r2SCAN+rVV10 run on clean InAs(110) surface, neutral Ga atom on In's site, surface cell area 1.57 nm² finished: net atomic charge of Ga from Bader analysis, top layer = 0.66 e, q(Ga) from Bader partitioning, layer 2 = 0.73 e, Bader charge of the Ga atom in the third atomic layer = 0.76 e, Bader charge of Ga in layer 4 = 0.77 e, QTAIM charge of the Ga atom in the sixth atomic layer = 0.78 e
DFT (r2SCAN) run on MgZn3Se4 (P-43m, no. 215), Ga_Mg, ordered alloy finished: Bader charge of the Ga atom in charge state +1 = 1.11 e
r2SCAN+rVV10 run on GaF3(01-12) surface at a six-coordinate site, top Ga atom (originally bonded to 6 F) carrying 3 Br (the surface has 3 F fewer), surface unit cell of 2.01 nm² (remark: a state may be metastable) finished: net Bader charge on the Ga atom = 1.73 e, Q_Bader(ligands, total) = -1.26 e, outward shift of the Ga atom = 0.62 Å, minimum Ga-surface bond length = 1.90 Å, no. of Ga-surface bonds left = 2